According to r²SCAN+rVV10, NaAgSn₂Cl₆ (R3, rhombohedral) has a formation energy from the elements of -1.26 eV atom⁻¹.
At the r2SCAN meta-GGA level, Sm₄GaSbS₉ (Aea2, orthorhombic) shows a hole effective mass along the a axis of 2.7 m_0, a hole effective mass along the b axis of 3.1 m_0 and a c-axis hole effective mass of 10 m_0.
According to r2SCAN meta-GGA, tin-119 Mössbauer spectra of HfTi₁₂Sn₃ (Pmmm, orthorhombic) has an average isomer shift relative to CaSnO₃ or SnO₂ of 1.52 mm/s.
At the r²SCAN+rVV10 level, RbPbPS₄ (P2₁2₁2₁, orthorhombic) shows a bulk modulus B_0 of 20 GPa.